Simulation summary

Task: estimate the r²SCAN result for Ga2 Pd9 Te1 in P4/mmm, No. 123.
Answer: interband ε2 (0.5 eV) 56, interband ε2 (0.75 eV) 40, interband ε2 (1 eV) 49, interband ε2 (1.25 eV) 47, interband ε2 (1.5 eV) 43 and interband ε2 (2 eV) 31

Q: What does r2SCAN + spin-orbit coupling give for Nb1 Se4 V1 in P6̄m2, No. 187?
A: The magnetic anisotropy constant is -2.10 MJ/m³, the magnetic anisotropy energy is -0.85 meV per magnetic atom and the spin magnetisation is 0.17 T.

Q: What does r2SCAN+rVV10 give for Bi1 C1 Ti2 in Pmmn, No. 59?
A: The bulk modulus is 68 GPa.

Q: What does r²SCAN give for Ir3 K4 Rh1 S8 in R3̄m, No. 166?
A: The electrons per atom (filled shells, S 3p) is 4.7 and the band centre from the valence band top (filled shells, S 3p) is -3.70 eV.